Computed values

Ca2Ir3As in #166 was studied in GGA-PBEsol, where its formation energy from the elements equals -0.51 eV/atom.